Calculated properties

Calculations on Hg on Cd's site at the I2 stacking fault on (0001) in cadmium sulfide in P63mc (charge state 0) with DFT-r2SCAN yield a Bader charge of Hg (on the site nearest the fault plane) of 0.60 e, a distance from Hg to its nearest atom (on the site nearest the fault plane) of 2.566 Å, a Bader charge of Hg (far from the fault) of 0.60 e, a distance from Hg to its nearest atom (far from the fault) of 2.567 Å and a relaxation volume (far from the fault) of 1.3 Å³.